First-principles data

r2SCAN+rVV10 run on RbOH·H₂O (Cmc2₁) finished: V/N = 11 Å³/atom
DFT (r2SCAN) run on RbLiMoO4 (P213) finished: V/N = 19 Å³/atom
PBE+U run on Sr₂CrRuO₆ (R3̄) finished: largest local moment = 2.28 μ_B, μ_0M_s = 0.00 T, min(E_non-FM) − EFM = -216 meV per magnetic atom
DFT (r2SCAN) run on K₂Na₈O₅ (C2/m) finished: formation energy per atom = -1.3 eV per atom
DFT (r2SCAN) run on MgPdSi (P-62m) finished: V/N = 16 Å³/atom
DD-RSH-CAM run on calciborite (CaB₂O₄) (Pccn) finished: calculated DD-RSH-CAM Eg(min. direct) − Eg(fundamental) = 0.00 eV
DFT-PBE run on Ni₂SiP₂ (P4₂/nmc) finished: theoretical density = 4.65 g/cm³, decomposition energy ΔEd (compound minus competing phases) = 175 meV atom⁻¹, cohesive energy (E_coh) = 4.48 eV per atom, electronic density of states at the Fermi level N(EF) = 0.47 per eV per atom
r2SCAN+U run on Y2CoTiO6 (P21/m) finished: net magnetization = 0.0 μB/atom